Calculated properties

| crystal | space group | system | theory | remark | result |
|---|---|---|---|---|---|
| β-silicon nitride | - | N antisite on the Si site, spin magnetic moments of 1 and 0 μB in charge states +2 and +1, respectively | HISS | a lower electronic state was found; one vibration describes it poorly; such barriers missed their lab check, and real ones can be far lower | ΔE_b for hole capture, q = +1 (classical, from potential energy curves along the configuration coordinate) 0.59 eV |
| diamond cubic silicon | Fd-3m, no. 227 | vacancy-Te pair (V_Si–Te_Si), spin magnetic moments of 1 and 0 μB in charge states -1 and -2, respectively | hybrid DFT (HSE06) | it has rearranged away from the named sites; one vibration describes it poorly; such barriers missed their lab check, and real ones can be far lower | classical electron capture barrier at charge -1 from the configuration coordinate diagram 0.07 eV; Marcus electron-capture barrier, q = -1 0.04 eV |
| monoclinic zirconium dioxide | P21/c, no. 14 | Ge-on-Zr substitution, spin magnetic moments of 1 and 0 μB in charge states +1 and 0, respectively | DD-r2SCAN | the host also self-traps holes; from an extrapolated curve; such barriers missed their lab check, and real ones can be far lower | ΔE_b for hole capture, q = 0 (classical, from potential energy curves along the configuration coordinate) 0.00 eV; activation barrier for capture of a hole at charge 0, Marcus model 0.01 eV |
| alpha-quartz SiO2 | P3221 | interstitial Au, net spin 1 μB at charge 0 and 0 μB at charge -1, in a metastable form at charge 0 | hybrid DFT (HSE06) | one charge is never the lowest (negative U); from an extrapolated curve; such barriers missed their lab check, and real ones can be far lower | ΔE_b for hole capture, q = -1 (classical, from potential energy curves along the configuration coordinate) 1.77 eV |
| monoclinic hafnia | - | interstitial Ru atom, spin magnetic moments of 2 and 1 μB in charge states +2 and +1, respectively | hybrid DFT (HSE06) | the spin is unsure; the host also self-traps holes; such barriers missed their lab check, and real ones can be far lower | ΔE_b for hole capture, q = +1 (classical, from potential energy curves along the configuration coordinate) 0.99 eV; activation barrier for capture of a hole at charge +1, Marcus model 0.98 eV |
| InGaZnO4 | P2/m | Au on Ga's site, with its cations ordered, net spin 1 μB at charge +1 and 0 μB at charge 0 | DFT (r2SCAN) | such barriers missed their lab check, and real ones can be far lower | classical electron capture barrier at charge +1 from the configuration coordinate diagram 0.36 eV; ΔE_b for hole capture, q = 0 (classical, from potential energy curves along the configuration coordinate) 0.14 eV |
| 4H-silicon carbide | - | S-on-C substitution, at the h site of C, total magnetic moment 0 μ_B for q = +2 and 1 μ_B for q = +1 | DFT (r2SCAN) | from an extrapolated curve; such barriers missed their lab check, and real ones can be far lower | classical electron capture barrier at charge +2 from the configuration coordinate diagram 0.01 eV; Marcus electron-capture barrier, q = +2 0.00 eV; activation barrier for capture of a hole at charge +1, Marcus model 1.26 eV |
| wurtzite gallium(III) nitride | P63mc, no. 186 | Os-on-Ga substitution, spin magnetic moments of 0 and 1 μB in charge states +1 and 0, respectively | hybrid DFT (HSE06) | such barriers missed their lab check, and real ones can be far lower | classical electron capture barrier at charge +1 from the configuration coordinate diagram 0.03 eV; Marcus electron-capture barrier, q = +1 0.03 eV; ΔE_b for hole capture, q = 0 (classical, from potential energy curves along the configuration coordinate) 2.11 eV; activation barrier for capture of a hole at charge 0, Marcus model 1.94 eV |
| β-gallium(III) oxide | C2/m, no. 12 | Mg-on-Ga substitution, Ga sublattice position coordinated by 6 O atoms, mean separation 2.00 Å, total spin magnetization 1 μB (charge state 0), 0 μB (charge state -1) | DFT (r2SCAN) | this level is far from its measurements; from an extrapolated curve; such barriers missed their lab check, and real ones can be far lower | classical electron capture barrier at charge 0 from the configuration coordinate diagram 1.89 eV |